Ga2Si2O7 in C2/c by DFT (r2SCAN) -> volume 11 Å³ per atom
weberite-type Ba2U2O7(011) surface by DFT (r2SCAN) (remark: may be polar) -> surface energy 1.0 J/m²
K2Sc3Te6 in C2/m by DFT (r2SCAN) -> volume 35 Å³ per atom
YMoO3(100) surface in Pnma by r2SCAN+U -> surface energy 1.6 J/m²
Fe4Rh3(21-37) surface in R-3m by DFT (r2SCAN) -> work function 4.3 eV
TaNbO4 in I4_1/a by G₀W₀@r2SCAN (with r2SCAN's spin-orbit coupling added) -> calculated least direct gap by G0W0 with spin-orbit coupling 1.32 eV, calculated excess of the least direct gap over the band gap by G0W0 with spin-orbit coupling 0.17 eV
Y2Ge(101) surface in Pnma by DFT (r2SCAN) -> surface energy 1.1 J/m²
Bi17Sc6SbO36 in P1 by HSEsol -> volume 16 Å³ per atom